Computed values

| Crystal | Symmetry | Case | Theory | Remark | Result |
|---|---|---|---|---|---|
| amorphous In-Ga-Zn oxide (In:Ga:Zn = 1:3:2) | - | Ga atom (bonded to 5 O; 3.97 Å from the defect) at interstitial H (charge +1; as a hydroxyl; nearest metals Zn at 2.4 Å, Zn at 2.5 Å, Ga at 2.6 Å, Zn at 2.7 Å and In at 2.7 Å) | r2SCAN | not checked against measurements; a learned potential made the glass; without the cell's charged background, about 0.2 eV higher per unit of positive charge; with the core hole its sign may differ | initial-state contribution to the Ga 1s binding energy shift from the average over Ga atoms in the defect-free film 0.11 eV; initial-state ΔBE(Ga 1s) vs. the same atom without the defect 0.01 eV |
| gas-phase dissociation TaF5(SMe2)⁺ (in loosely held pieces) → TaF4(SMe2) + F⁺ | - | - | ωB97M-V//ωB97X-D3(BJ) | not checked against measurements | reaction energy for dissociation at 0 K 14.39 eV |
| disilicon dinitride oxide | Cmc2_1, No. 36 | Ce(Si) center | r2SCAN with HSE06 band edges | less sure for a partly filled d or f shell; an unsure finite-size correction; a charge may not be stable; the host's gap may be too narrow; not checked against measurements | (2−/3−) defect level above the top of the valence band 6.18 eV; (2−/3−) defect level below the bottom of the conduction band 0.44 eV |
| one Ta atom in Ir(100) (substitutional site, top surface layer) | - | - | rev-vdW-DF2 | the real surface reconstructs, unlike this one | Ta z-coordinate relative to the top atoms of the clean slab (positive towards vacuum) 0.12 Å; Ta offset from the lattice site 0.12 Å; distance from the tantalum atom to its nearest iridium neighbor 2.70 Å; Ta Bader charge 1.38 e; maximal displacement magnitude among host atoms 0.05 Å |